Computed values

| Formula | Space group | System | Theory | Remark | Result |
|---|---|---|---|---|---|
| CuCaSb | No. 194 | point defect V$_\text{Cu}$[0], pure-element reservoirs, 24-atom supercell | r²SCAN | - | ΔE$_{f}$ 0.13 eV |
| Ba2Sr7 | P-31m | neutral Sr-on-Ba antisite, 27-atom cell, Ba-rich | GGA-PBEsol | - | ΔE$_{f}$ -0.06 eV |
| HfTaMn2 | P4/mmm | (110) surface, 8.7 Å film | HSE06 | - | calculated bandgap energy 0.00 eV |
| Ca3Cu3AsPSb | P-62c | - | HSE06 | doubtful: it includes the strain energy of another functional's geometry | formation energy referenced to the P-62m phases of Ca$_{3}$Cu$_{3}$As$_{2}$Sb and Ca$_{3}$Cu$_{3}$P$_{2}$Sb 1.460 meV atom⁻¹ |
| HgCd$_{2}$O$_{3}$ | No. 44 | (010) face, slab thickness = 10.8 Å | HISS+SOC | - | electron affinity χ 5.31 eV |
| Cu$_{3}$Pd$_{8}$ | No. 12 | - | HSE06 | doubtful: it includes the strain energy of another functional's geometry | formation energy -0.12 eV per atom |
| InSbTe$_{2}$ | - | point defect Se$_\text{Te}$ (5-fold site) in a sheet, 1 of 16 replaced | v2-sregTM | - | average DOS within approximately ±0.4 eV of the Fermi level 0.297 states/eV per atom |
| Sn$_{3}$O$_{4}$ | No. 14 | point defect Co$_\text{Sn}$ (6-fold site), 1 of 12 replaced | r²SCAN | doubtful: it includes the strain energy of another functional's geometry | energy of substitution 3.32 eV |
| BiScO$_{4}$ | No. 13 | (001) face, slab thickness = 10.6 Å | HISS | doubtful: it includes the strain energy of another functional's geometry | surface energy 1.42 J/m^2 |
| RhNiF$_{6}$ | No. 148 | point defect V$_\text{F}$[0], supercell of 32 atoms | HISS | - | calculated occupied-unoccupied gap 1.707 eV; total magnetization of the cell 11 μ_B; largest on-site spin moment 1.809 μ_B |
| paraelectric SbSI | Pnma | Cd substituting for Sb, 1 in 8 | HSE06+D3(BJ) | doubtful: the run may have ended in a false, metastable or unconverged electronic or spin state | energy of substitution 0.88 eV |
| Mg2SnSiAs4 | I-4 | - | LDA (VWN) | - | directionally averaged hole effective mass (harmonic mean) 0.216 m0 |